Relaxed structures from a DFT study of one NO molecule in amorphous SiO2 of low density

They can include metastable forms, forms that only their symmetry keeps from distorting, and reference structures, such as a clean host or a free molecule. Many lattices were held, and may come from another functional. Learned potentials proposed many of the starting structures, and made any amorphous part.

A cell of the film with one added NO (1 N, 73 O and 36 Si atoms, net moment 1 μB), relaxed in r2SCAN+rVV10:
110
Lattice="12.0063 -0.0987 -0.417 -0.0958 12.1549 0.129 -0.4126 0.1279 12.502" pbc="T T T"
O 10.202 1.193 -0.213
O 7.93 2.517 -0.069
Si 7.592 4.075 -0.033
O 1.872 4.346 0.016
Si 10.818 10.117 0.109
O 11.832 11.388 0.128
O 1.633 7.007 0.297
O 11.701 8.774 0.283
O 7.893 12.047 0.296
O 8.926 4.936 0.359
O 0.773 1.859 0.497
Si 0.591 3.468 0.506
Si 1.282 8.53 0.715
O 7.246 9.526 0.701
Si 7.138 7.916 0.775
O 6.469 4.313 1.112
O 9.698 10.316 1.261
Si 8.128 10.763 1.267
O 8.524 7.335 1.405
Si 9.125 5.857 1.689
O 5.881 7.525 1.723
O 0.208 3.978 1.975
O 10.677 5.965 2.097
O 1.811 8.686 2.235
Si 6.738 4.467 2.698
O 7.699 11.113 2.8
O 8.229 5.141 2.853
Si -0.01 5.225 2.963
O 1.259 6.219 3.036
Si 5.306 7.027 3.159
O 3.723 7.224 3.247
O 11.745 1.069 3.294
O 5.603 5.435 3.306
Si 2.153 7.544 3.338
O 6.733 3.001 3.37
O 8.557 1.086 4.007
O 11.76 4.442 3.982
Si 8.338 11.61 4.215
N 11.774 1.273 4.44
O 6.043 7.859 4.357
O 9.704 10.739 4.41
O 8.667 8.252 4.498
Si 7.537 2.245 4.55
O 11.314 8.589 4.685
O 1.81 8.081 4.824
Si 9.872 9.236 5.017
Si 7.366 7.58 5.243
O 8.342 3.38 5.348
Si 11.412 5.008 5.446
O 7.404 5.963 5.391
O 6.463 1.536 5.533
O 9.881 5.47 5.516
O 7.453 11.331 5.569
Si 0.561 7.967 5.846
Si 8.453 4.866 5.938
O 0.303 6.404 6.167
Si 6.521 0.114 6.303
O 4.993 11.526 6.307
O 11.622 3.808 6.478
O 9.779 9.321 6.635
O 7.408 8.199 6.761
O 3.269 9.592 7.112
O 2.564 12.149 7.197
O 0.89 8.647 7.279
Si 3.805 11.098 7.293
O 8.243 4.735 7.542
Si 8.824 8.418 7.567
O 6.928 0.433 7.856
O 10.797 1.677 7.898
O 1.359 2.22 7.857
O 9.523 6.979 7.85
Si -0.075 2.934 8.112
Si 2.237 8.856 8.139
Si 1.855 0.738 8.264
Si 8.758 5.791 8.65
O 2.873 7.454 8.656
Si 11.132 0.369 8.816
O 4.417 11.13 8.791
O 0.429 12.029 8.775
O 9.814 11.478 8.924
O 8.675 9.097 8.996
Si 6.96 0.341 9.486
O 2.904 0.889 9.506
O -0.018 3.793 9.471
O 7.6 6.514 9.493
O 1.974 9.743 9.496
O 9.724 5 9.641
O 5.056 6.528 9.809
Si 8.89 10.457 9.794
O 7.383 11.009 9.992
Si 11.184 4.592 10.118
Si 3.594 7.11 10.071
Si 4.04 12.077 10.051
O 5.528 0.693 10.194
O 11.455 0.847 10.324
O 8.027 1.288 10.283
Si 6.444 6.318 10.588
O 0.103 5.993 10.801
O 2.753 6.018 10.9
O 3.673 8.46 10.98
Si 2.684 9.746 10.982
O 6.566 4.781 11.098
O 9.613 10.182 11.2
O 3.535 11.103 11.237
O 11.001 3.805 11.519
Si 1.409 5.916 11.765
O 6.545 7.381 11.807
Si 11.296 0.857 11.925
Si 8.225 1.308 11.913
O 1.599 9.644 12.165

A cell of the film with one added NO (1 N, 73 O and 36 Si atoms, net moment 1 μB), relaxed in r2SCAN+rVV10:
110
Lattice="12.0063 -0.0987 -0.417 -0.0958 12.1549 0.129 -0.4126 0.1279 12.502" pbc="T T T"
O 10.182 1.173 -0.242
O 7.903 2.486 -0.103
Si 7.566 4.045 -0.061
O 1.868 4.314 -0.004
Si 10.801 10.087 0.079
O 11.809 11.363 0.098
O 8.901 4.904 0.332
O 1.62 6.977 0.267
O 11.688 8.746 0.251
O 7.878 12.016 0.26
O 0.753 1.832 0.471
Si 0.579 3.443 0.478
Si 7.119 7.887 0.748
Si 1.269 8.499 0.688
O 7.226 9.497 0.675
O 6.443 4.281 1.085
O 9.679 10.283 1.229
Si 8.11 10.735 1.235
O 8.505 7.305 1.379
Si 9.103 5.826 1.663
O 5.862 7.492 1.695
O 0.187 3.955 1.942
O 10.653 5.933 2.072
O 1.794 8.657 2.208
Si 6.714 4.436 2.671
O 8.204 5.11 2.826
O 7.68 11.093 2.766
Si -0.028 5.198 2.935
O 1.24 6.192 2.999
Si 5.286 6.998 3.132
O 3.703 7.197 3.215
O 6.708 2.969 3.342
O 5.577 5.404 3.28
Si 2.133 7.514 3.314
O 8.54 1.058 3.986
O 11.75 4.419 3.956
Si 8.319 11.581 4.183
O 6.023 7.83 4.329
O 9.682 10.707 4.374
Si 7.507 2.211 4.524
O 8.647 8.22 4.471
O 11.293 8.56 4.66
O 1.786 8.054 4.796
Si 9.851 9.208 4.986
Si 7.345 7.55 5.217
O 8.301 3.346 5.333
O 3.209 3.917 5.335
Si 11.394 4.977 5.418
O 7.384 5.934 5.365
O 6.43 1.494 5.496
N 3.284 5.07 5.479
O 9.859 5.422 5.487
O 7.435 11.298 5.537
Si 0.54 7.939 5.821
Si 8.427 4.833 5.915
O 0.273 6.379 6.149
Si 6.5 0.076 6.272
O 4.978 11.477 6.28
O 11.617 3.78 6.452
O 9.755 9.301 6.604
O 7.385 8.172 6.734
O 3.263 9.539 7.094
O 2.548 12.094 7.17
O 0.874 8.617 7.254
Si 3.793 11.048 7.269
O 8.22 4.71 7.52
Si 8.803 8.393 7.534
O 6.91 0.402 7.823
O 1.349 2.174 7.802
O 9.507 6.954 7.81
O 10.79 1.644 7.862
Si -0.077 2.898 8.079
Si 2.22 8.814 8.117
Si 1.844 0.696 8.231
Si 8.755 5.765 8.62
O 2.844 7.409 8.643
Si 11.118 0.339 8.788
O 4.405 11.092 8.767
O 0.417 11.996 8.756
O 9.799 11.449 8.894
O 8.659 9.067 8.966
O -0.003 3.745 9.444
Si 6.945 0.312 9.453
O 2.893 0.86 9.47
O 7.611 6.482 9.485
O 1.96 9.709 9.47
O 9.745 4.972 9.586
O 5.057 6.513 9.766
Si 8.876 10.427 9.764
Si 3.591 7.08 10.048
O 7.368 10.98 9.96
Si 4.027 12.046 10.021
Si 11.198 4.561 10.078
O 5.514 0.665 10.163
O 8.012 1.26 10.249
O 11.434 0.823 10.295
Si 6.436 6.292 10.56
O 0.125 5.956 10.757
O 2.773 5.985 10.898
O 3.667 8.435 10.95
Si 2.673 9.716 10.955
O 6.54 4.753 11.071
O 9.598 10.15 11.169
O 3.518 11.077 11.209
O 10.998 3.784 11.483
Si 1.416 5.884 11.742
O 6.527 7.354 11.781
Si 11.275 0.833 11.897
Si 8.205 1.281 11.879
O 1.59 9.612 12.139

A cell of the film with one added NO (1 N, 73 O and 36 Si atoms, net moment 1 μB), relaxed in r2SCAN+rVV10:
110
Lattice="12.0063 -0.0987 -0.417 -0.0958 12.1549 0.129 -0.4126 0.1279 12.502" pbc="T T T"
O 10.185 1.186 -0.232
O 7.904 2.495 -0.09
Si 7.564 4.053 -0.049
O 1.882 4.322 0.014
Si 10.805 10.095 0.094
O 11.81 11.373 0.112
O 8.897 4.915 0.343
O 1.622 6.985 0.285
O 11.695 8.757 0.274
O 7.883 12.025 0.271
O 0.758 1.841 0.485
Si 0.589 3.452 0.488
Si 1.276 8.509 0.705
O 7.224 9.506 0.694
Si 7.115 7.896 0.768
O 6.442 4.286 1.099
O 9.68 10.29 1.242
Si 8.111 10.745 1.248
O 8.498 7.312 1.402
Si 9.1 5.833 1.677
O 5.854 7.5 1.711
O 0.185 3.968 1.947
O 10.65 5.942 2.084
O 1.81 8.667 2.223
Si 6.716 4.436 2.685
O 8.206 5.11 2.84
O 7.684 11.107 2.779
Si -0.031 5.207 2.944
O 1.23 6.21 3.014
Si 5.286 7 3.148
O 3.701 7.185 3.246
O 5.583 5.407 3.297
Si 2.134 7.522 3.329
O 6.713 2.97 3.356
O 8.547 1.067 4.006
O 11.747 4.424 3.963
N 3.13 3.733 4.182
Si 8.323 11.589 4.197
O 6.024 7.834 4.343
O 9.686 10.714 4.385
Si 7.51 2.217 4.542
O 8.65 8.227 4.486
O 11.297 8.569 4.676
O 1.791 8.057 4.815
Si 9.854 9.217 5
O 2.972 4.372 5.145
Si 7.348 7.558 5.231
O 8.297 3.354 5.354
Si 11.394 4.982 5.427
O 7.383 5.942 5.383
O 6.432 1.498 5.512
O 9.858 5.43 5.499
O 7.438 11.302 5.549
Si 0.542 7.944 5.837
Si 8.428 4.842 5.933
O 0.273 6.384 6.159
Si 6.503 0.078 6.285
O 4.982 11.478 6.295
O 11.611 3.781 6.457
O 9.755 9.314 6.617
O 7.386 8.182 6.747
O 3.266 9.54 7.112
O 2.549 12.094 7.176
O 0.875 8.619 7.272
Si 3.795 11.05 7.282
O 8.224 4.723 7.538
Si 8.804 8.406 7.547
O 6.915 0.403 7.836
O 1.349 2.173 7.792
O 9.51 6.968 7.82
O 10.793 1.654 7.878
Si -0.072 2.903 8.083
Si 2.22 8.819 8.136
Si 1.845 0.7 8.235
Si 8.768 5.777 8.635
O 2.845 7.417 8.668
Si 11.121 0.348 8.802
O 4.405 11.1 8.781
O 0.418 12.003 8.766
O 9.802 11.458 8.911
O 8.657 9.079 8.979
O 0.018 3.751 9.447
Si 6.948 0.319 9.467
O 2.896 0.873 9.471
O 7.629 6.489 9.512
O 1.96 9.72 9.486
O 9.771 4.985 9.586
O 5.07 6.536 9.774
Si 8.879 10.436 9.781
O 7.372 10.99 9.982
Si 4.027 12.059 10.03
Si 11.222 4.569 10.08
Si 3.604 7.096 10.068
O 5.515 0.676 10.172
O 11.44 0.832 10.309
O 8.013 1.271 10.261
Si 6.443 6.303 10.577
O 0.153 5.961 10.761
O 2.8 6 10.931
O 3.678 8.456 10.964
Si 2.675 9.731 10.969
O 6.535 4.763 11.085
O 9.605 10.153 11.183
O 3.513 11.096 11.222
O 11.015 3.793 11.484
Si 1.433 5.892 11.761
O 6.528 7.363 11.8
Si 11.279 0.843 11.91
Si 8.208 1.291 11.891
O 1.594 9.621 12.154

A cell of the film with one added NO (1 N, 73 O and 36 Si atoms, net moment 1 μB), relaxed in r2SCAN+rVV10:
110
Lattice="12.4494 0.5335 -0.5064 0.535 12.3085 0.1234 -0.499 0.114 12.1183" pbc="T T T"
O 7.395 6.506 -0.132
O 11.622 1.929 -0.026
Si 7.786 3.3 0.049
Si 11.583 10.515 0.035
Si 4.273 9.172 0.068
Si 10.778 3.228 0.424
O 11.177 6.376 0.646
O 9.21 2.825 0.677
Si 6.345 5.661 0.787
O 2.919 9.69 0.781
O 10.361 10.083 0.998
O 6.961 4.199 1.117
O 1.232 7.67 1.222
Si 2.056 6.274 1.265
O 5.174 8.562 1.267
O 0.44 10.139 1.491
O 11.477 3.986 1.691
Si 1.695 9.158 1.682
Si 11.992 5.534 1.792
O 1.137 5.14 1.96
O 3.432 6.598 2.069
O 6.028 6.345 2.223
Si 4.818 7.407 2.359
Si 10.293 9.872 2.598
O 8.746 9.586 3.019
O 11.269 8.668 3.053
O 2.141 9.085 3.223
O 11.71 6.118 3.269
O 10.787 11.211 3.396
O 4.629 8.127 3.783
O 6.642 10.902 4.035
Si 11.686 7.51 4.099
O 3.968 10.668 4.088
Si 3.419 9.14 4.203
Si 7.963 10.026 4.368
O 9.526 0.933 4.808
Si 5.269 11.238 4.842
Si 10.389 11.661 4.9
O 4.701 0.524 5.024
O 7.506 8.759 5.245
O 0.691 7.248 5.258
O 10.581 7.473 5.282
O 9.014 10.877 5.286
O 7.031 1.651 5.551
O 2.925 8.657 5.647
Si 8.62 1.765 5.846
O 9.036 3.326 5.753
O 11.564 11.303 5.944
Si 5.609 1.223 6.184
O 5.225 10.451 6.266
Si 1.707 7.878 6.357
O 4.831 2.494 6.801
O 7.552 5.276 6.8
Si 10.205 7.049 6.796
Si 7.448 8.475 6.836
Si 8.888 4.401 6.949
O 10.115 5.436 6.904
N 0.1 2.249 7.063
O 6.21 7.455 7.098
O 2.323 6.666 7.242
O 0.943 9.013 7.215
Si 12.482 10.801 7.16
O 8.854 7.795 7.262
O 8.923 1.217 7.354
O 11.843 2.886 7.478
O 6.413 12.41 7.466
Si 5.979 10.851 7.642
O 5.192 4.997 7.667
Si 6.441 5.987 7.732
O 7.23 9.821 7.732
O 11.371 7.456 7.814
O 2.922 4.033 7.897
Si 4.484 3.577 7.953
O 0.949 11.491 8.263
O 8.766 3.61 8.358
Si 2.395 5.5 8.371
O 11.596 10.275 8.427
Si 8.674 2.032 8.742
O 0.892 5.283 8.922
O 4.992 10.719 8.903
O 7.213 1.628 9.299
O 6.84 6.264 9.274
O 4.937 2.95 9.387
Si -0.103 6.407 9.492
O 3.341 5.979 9.598
Si 12.386 9.696 9.734
O 9.821 1.74 9.809
Si 1.381 11.668 9.836
O 0.67 7.754 9.954
O 2.941 12.075 9.953
Si 5.839 1.815 10.142
Si 4.466 11.548 10.192
O 4.94 0.48 10.299
O 11.621 6.356 10.27
O -0.114 0.412 10.494
O 1.131 10.222 10.546
O 9.075 6.578 10.589
Si 7.583 5.975 10.659
Si 10.929 1.106 10.783
O 7.574 4.364 10.878
O 11.353 9.544 10.972
Si 3.348 6.428 11.137
Si 10.423 5.985 11.237
O 3.504 8.046 11.176
O 10.336 4.374 11.297
O 4.481 10.528 11.448
O 10.826 12.024 11.408
O 6.319 2.228 11.642
O 1.974 5.957 11.878
O 4.531 5.678 11.957

A cell of the film with one added NO (1 N, 73 O and 36 Si atoms, net moment 1 μB), relaxed in r2SCAN+rVV10:
110
Lattice="12.4494 0.5335 -0.5064 0.535 12.3085 0.1234 -0.499 0.114 12.1183" pbc="T T T"
O 7.397 6.507 -0.128
O 11.621 1.927 -0.026
Si 11.583 10.513 0.035
Si 7.787 3.3 0.051
Si 4.273 9.171 0.068
Si 10.78 3.227 0.425
O 11.179 6.375 0.649
O 9.211 2.826 0.679
Si 6.346 5.662 0.789
O 2.919 9.687 0.782
O 10.362 10.079 0.999
O 6.963 4.2 1.12
O 1.232 7.668 1.225
Si 2.058 6.273 1.267
O 5.175 8.561 1.267
O 0.44 10.138 1.492
O 11.48 3.984 1.692
Si 1.695 9.156 1.684
Si 11.995 5.532 1.794
O 1.139 5.138 1.962
O 3.433 6.597 2.071
O 6.029 6.345 2.224
Si 4.819 7.407 2.36
Si 10.293 9.872 2.6
O 8.744 9.591 3.021
O 11.265 8.665 3.057
O 2.142 9.084 3.225
O 11.712 6.115 3.271
O 10.79 11.21 3.395
O 4.632 8.129 3.784
O 6.641 10.906 4.041
Si 11.685 7.507 4.101
O 3.967 10.667 4.094
Si 3.42 9.138 4.205
Si 7.964 10.031 4.371
O 9.535 0.935 4.81
Si 5.268 11.238 4.848
Si 10.394 11.662 4.9
O 4.694 0.525 5.033
O 7.51 8.763 5.249
O 0.688 7.248 5.261
O 10.58 7.464 5.284
O 9.017 10.882 5.287
O 7.034 1.636 5.54
O 2.927 8.651 5.648
Si 8.62 1.762 5.844
O 9.022 3.327 5.752
O 11.568 11.3 5.943
Si 5.613 1.222 6.185
O 5.227 10.45 6.272
Si 1.708 7.876 6.359
O 4.851 2.501 6.805
O 7.55 5.282 6.801
Si 10.205 7.043 6.799
Si 7.451 8.478 6.839
O -0.023 2.309 6.913
O 10.112 5.429 6.909
Si 8.88 4.399 6.951
O 6.211 7.46 7.102
O 2.321 6.661 7.243
O 0.948 9.013 7.218
Si 12.485 10.801 7.16
O 8.856 7.793 7.265
O 8.917 1.215 7.354
N 11.869 2.908 7.426
O 6.415 12.411 7.468
Si 5.982 10.851 7.646
O 5.192 5.003 7.674
Si 6.442 5.993 7.736
O 7.235 9.824 7.736
O 11.372 7.449 7.815
O 2.926 4.028 7.896
Si 4.491 3.579 7.957
O 0.949 11.493 8.264
O 8.752 3.607 8.36
Si 2.396 5.494 8.371
O 11.598 10.274 8.427
Si 8.671 2.029 8.742
O 0.893 5.277 8.923
O 4.995 10.72 8.907
O 7.213 1.622 9.303
O 6.844 6.269 9.277
O 4.941 2.951 9.391
Si -0.1 6.403 9.493
O 3.34 5.975 9.6
Si 12.388 9.694 9.734
O 9.819 1.738 9.809
Si 1.381 11.667 9.837
O 0.672 7.752 9.953
O 2.941 12.075 9.954
Si 5.84 1.814 10.145
Si 4.466 11.549 10.195
O 4.938 0.481 10.304
O 11.624 6.356 10.273
O -0.116 0.408 10.494
O 1.134 10.219 10.545
O 9.078 6.578 10.592
Si 7.585 5.976 10.662
Si 10.927 1.105 10.783
O 7.575 4.365 10.881
O 11.355 9.543 10.973
Si 3.349 6.426 11.138
Si 10.425 5.984 11.239
O 3.505 8.044 11.176
O 10.338 4.373 11.298
O 10.825 12.022 11.409
O 4.479 10.528 11.45
O 6.321 2.228 11.645
O 1.976 5.957 11.88
O 4.533 5.678 11.959

A cell of the film with one added NO (1 N, 73 O and 36 Si atoms, net moment 1 μB), relaxed in r2SCAN+rVV10:
110
Lattice="12.4494 0.5335 -0.5064 0.535 12.3085 0.1234 -0.499 0.114 12.1183" pbc="T T T"
O 7.383 6.501 -0.125
O 11.63 1.936 -0.028
Si 11.583 10.514 0.045
Si 7.786 3.297 0.054
Si 4.273 9.165 0.076
Si 10.778 3.229 0.426
O 9.211 2.82 0.676
O 11.168 6.376 0.659
Si 6.337 5.652 0.795
O 2.914 9.675 0.785
O 10.359 10.084 1.005
O 6.962 4.194 1.125
O 1.221 7.663 1.239
Si 2.051 6.27 1.273
O 5.172 8.557 1.278
O 0.438 10.134 1.503
O 11.472 3.983 1.697
Si 1.691 9.15 1.693
Si 11.988 5.532 1.8
O 1.131 5.131 1.962
O 3.426 6.594 2.077
O 6.021 6.336 2.23
Si 4.814 7.401 2.369
Si 10.29 9.87 2.605
O 8.741 9.587 3.026
O 11.263 8.664 3.06
O 2.142 9.08 3.233
O 11.708 6.114 3.277
O 10.784 11.209 3.402
O 4.628 8.12 3.793
O 6.64 10.903 4.049
Si 11.685 7.508 4.106
O 3.967 10.661 4.099
Si 3.418 9.133 4.215
Si 7.961 10.025 4.377
O 9.521 0.929 4.813
Si 5.265 11.235 4.855
Si 10.388 11.657 4.907
O 4.693 0.521 5.039
O 0.689 7.246 5.262
O 10.581 7.472 5.29
O 7.503 8.757 5.253
O 9.014 10.873 5.295
O 7.027 1.645 5.555
O 2.925 8.65 5.658
O 9.028 3.322 5.758
Si 8.615 1.76 5.85
O 11.563 11.3 5.95
Si 5.606 1.22 6.194
O 5.223 10.448 6.279
Si 1.704 7.872 6.366
O 4.837 2.494 6.814
O 7.542 5.269 6.811
Si 10.203 7.045 6.803
Si 7.446 8.473 6.843
O 10.108 5.432 6.906
Si 8.881 4.4 6.952
O 6.206 7.453 7.104
O 0.938 9.007 7.222
Si 12.482 10.799 7.165
O 2.315 6.658 7.252
O 8.85 7.789 7.268
O 8.917 1.213 7.359
O 6.413 12.407 7.476
O 5.185 4.999 7.678
Si 6.434 5.987 7.741
O 7.23 9.818 7.74
Si 5.979 10.848 7.653
O 11.364 7.453 7.825
O 2.917 4.027 7.899
Si 4.479 3.577 7.962
O 0.953 11.486 8.266
O 8.778 3.605 8.362
Si 2.386 5.49 8.381
O 11.593 10.279 8.434
Si 8.67 2.028 8.747
O 0.886 5.282 8.938
O 4.996 10.718 8.918
O 7.207 1.631 9.302
O 6.837 6.264 9.282
O 4.932 2.951 9.398
Si -0.105 6.41 9.502
O 3.338 5.97 9.605
Si 12.382 9.7 9.741
O 9.813 1.733 9.817
Si 1.379 11.671 9.838
O 0.668 7.759 9.96
O 2.94 12.073 9.96
Si 5.835 1.815 10.148
Si 4.462 11.546 10.204
O 4.932 0.483 10.311
O 11.617 6.367 10.285
O -0.118 0.421 10.486
O 9.068 6.581 10.601
O 1.122 10.229 10.558
Si 7.577 5.974 10.668
Si 10.93 1.106 10.786
O 2.094 2.935 10.783
O 7.573 4.363 10.884
O 11.349 9.546 10.98
Si 3.345 6.42 11.143
Si 10.418 5.99 11.248
O 3.513 8.037 11.182
O 10.336 4.378 11.302
O 10.833 12.025 11.42
O 4.476 10.526 11.46
O 6.316 2.227 11.648
N 2.274 2.55 11.868
O 1.968 5.962 11.884
O 4.522 5.661 11.966

A cell of the film with one added NO (1 N, 73 O and 36 Si atoms, net moment 1 μB), relaxed in r2SCAN+rVV10:
110
Lattice="12.4494 0.5335 -0.5064 0.535 12.3085 0.1234 -0.499 0.114 12.1183" pbc="T T T"
O 7.385 6.502 -0.125
O 11.627 1.931 -0.027
Si 11.582 10.514 0.044
Si 7.786 3.297 0.053
Si 4.271 9.163 0.075
Si 10.779 3.227 0.426
O 9.211 2.822 0.678
O 11.172 6.374 0.658
Si 6.338 5.653 0.793
O 2.915 9.677 0.787
O 10.359 10.081 1.005
O 6.962 4.195 1.124
O 1.222 7.664 1.236
Si 2.051 6.271 1.272
O 5.173 8.557 1.276
O 0.438 10.136 1.501
O 11.475 3.982 1.696
Si 1.691 9.152 1.692
Si 11.99 5.53 1.799
O 1.134 5.131 1.96
O 3.427 6.595 2.075
O 6.021 6.336 2.229
Si 4.814 7.402 2.366
Si 10.29 9.868 2.606
O 8.741 9.586 3.026
O 11.262 8.661 3.06
O 2.14 9.081 3.232
O 11.711 6.113 3.276
O 10.786 11.205 3.403
O 4.627 8.121 3.791
O 6.64 10.904 4.047
Si 11.685 7.506 4.106
O 3.966 10.663 4.096
Si 3.417 9.134 4.212
Si 7.961 10.025 4.376
O 9.523 0.928 4.813
Si 5.265 11.235 4.852
Si 10.389 11.656 4.908
O 4.693 0.521 5.037
O 0.69 7.246 5.26
O 10.581 7.467 5.29
O 7.501 8.758 5.252
O 9.014 10.872 5.295
O 7.027 1.643 5.553
O 2.924 8.652 5.656
Si 8.616 1.759 5.85
O 9.029 3.321 5.758
O 11.564 11.299 5.95
Si 5.607 1.219 6.192
O 5.221 10.448 6.276
Si 1.705 7.872 6.364
O 4.838 2.493 6.812
O 7.543 5.269 6.809
Si 10.202 7.044 6.804
Si 7.443 8.472 6.842
O 10.108 5.431 6.91
Si 8.88 4.399 6.953
O 6.205 7.452 7.104
O 2.318 6.657 7.246
O 0.939 9.005 7.222
Si 12.484 10.799 7.165
O 8.848 7.789 7.267
O 8.916 1.211 7.359
O 6.412 12.406 7.474
O 5.189 4.995 7.682
Si 6.436 5.986 7.741
O 7.226 9.816 7.741
Si 5.976 10.848 7.651
O 11.362 7.455 7.827
O 2.919 4.027 7.895
Si 4.48 3.575 7.962
O 0.959 11.483 8.265
O 8.774 3.603 8.362
Si 2.388 5.491 8.377
O 11.596 10.28 8.435
Si 8.668 2.026 8.747
O 0.887 5.285 8.931
O 4.988 10.719 8.912
O 7.206 1.628 9.302
O 6.84 6.265 9.281
O 4.928 2.944 9.397
Si -0.105 6.409 9.5
O 3.338 5.976 9.6
Si 12.385 9.699 9.741
O 9.813 1.734 9.816
Si 1.38 11.669 9.838
O 0.668 7.757 9.96
O 2.94 12.081 9.966
Si 5.835 1.812 10.149
Si 4.462 11.545 10.203
O 4.935 0.478 10.312
O 11.62 6.362 10.283
O -0.121 0.414 10.487
O 9.071 6.58 10.601
O 1.13 10.226 10.556
Si 7.579 5.975 10.667
Si 10.928 1.104 10.786
N 2.06 3.031 10.855
O 7.573 4.363 10.883
O 11.352 9.546 10.979
Si 3.345 6.418 11.14
Si 10.42 5.988 11.246
O 3.508 8.036 11.183
O 10.337 4.376 11.302
O 10.827 12.024 11.42
O 4.475 10.523 11.456
O 6.318 2.226 11.647
O 2.279 2.537 11.888
O 1.968 5.958 11.883
O 4.524 5.663 11.964

A cell of the film with one added NO (1 N, 73 O and 36 Si atoms, net moment 1 μB), relaxed in r2SCAN+rVV10:
110
Lattice="12.4494 0.5335 -0.5064 0.535 12.3085 0.1234 -0.499 0.114 12.1183" pbc="T T T"
O 5.032 5.554 -0.141
O 7.399 6.496 -0.111
O 11.617 1.908 -0.004
O 2.138 2.627 0.085
Si 7.791 3.292 0.072
Si 4.275 9.163 0.089
Si 11.582 10.5 0.056
Si 10.784 3.214 0.446
O 9.214 2.819 0.702
O 11.178 6.36 0.671
Si 6.347 5.653 0.808
O 2.92 9.68 0.801
O 10.361 10.07 1.021
O 6.965 4.192 1.139
O 1.232 7.661 1.244
Si 2.059 6.267 1.286
O 5.177 8.555 1.288
O 0.439 10.129 1.511
O 11.487 3.969 1.713
Si 1.695 9.149 1.703
Si 11.998 5.519 1.815
O 1.142 5.128 1.978
O 3.434 6.59 2.088
O 6.03 6.337 2.242
Si 4.821 7.4 2.38
Si 10.292 9.858 2.622
O 8.744 9.576 3.043
O 11.266 8.651 3.075
O 2.143 9.077 3.244
O 11.716 6.103 3.291
O 10.789 11.196 3.419
O 4.63 8.119 3.804
Si 11.69 7.496 4.121
O 3.968 10.66 4.11
O 6.642 10.897 4.06
Si 3.42 9.131 4.225
Si 7.962 10.018 4.391
O 9.526 0.92 4.828
Si 5.268 11.231 4.865
Si 10.391 11.648 4.923
O 4.696 0.517 5.051
O 0.695 7.237 5.275
O 10.587 7.458 5.307
O 7.502 8.752 5.268
O 9.015 10.866 5.31
O 7.03 1.639 5.566
O 2.926 8.649 5.668
O 9.034 3.314 5.773
Si 8.619 1.752 5.864
O 11.565 11.289 5.966
Si 5.611 1.214 6.207
O 5.224 10.443 6.29
Si 1.71 7.865 6.377
O 4.842 2.487 6.83
O 7.546 5.261 6.823
Si 10.204 7.037 6.82
O 10.11 5.424 6.925
Si 7.445 8.466 6.858
Si 8.883 4.391 6.968
O 6.208 7.445 7.12
O 0.941 8.996 7.237
Si 12.485 10.788 7.181
O 2.329 6.653 7.259
O 8.851 7.784 7.281
O 8.916 1.204 7.374
O 6.417 12.4 7.487
O 5.19 4.991 7.696
Si 5.978 10.843 7.665
Si 6.44 5.979 7.756
O 11.362 7.446 7.846
O 7.226 9.81 7.758
O 2.923 4.021 7.914
Si 4.485 3.569 7.98
O 0.959 11.473 8.283
O 8.776 3.595 8.377
Si 2.395 5.486 8.389
O 11.597 10.267 8.45
Si 8.669 2.018 8.762
O 0.892 5.28 8.938
O 4.987 10.719 8.925
O 7.208 1.62 9.32
O 6.847 6.256 9.296
O 4.938 2.946 9.415
Si -0.101 6.399 9.515
O 3.341 5.969 9.617
O 9.815 1.724 9.829
Si 12.385 9.687 9.757
Si 1.378 11.658 9.857
O 0.671 7.746 9.975
O 2.937 12.073 9.985
Si 5.837 1.81 10.168
Si 4.463 11.544 10.216
O 4.936 0.476 10.327
O 11.632 6.346 10.299
O -0.119 0.404 10.508
O 9.082 6.564 10.611
O 1.127 10.215 10.573
Si 7.589 5.965 10.681
Si 10.924 1.091 10.802
O 7.58 4.354 10.9
O 11.352 9.529 10.995
N 1.636 3.051 11.08
Si 3.352 6.418 11.155
O 3.507 8.036 11.197
O 10.348 4.359 11.318
Si 10.43 5.97 11.26
O 10.824 12.007 11.425
O 4.48 10.521 11.47
O 6.324 2.219 11.666
O 1.977 5.949 11.898
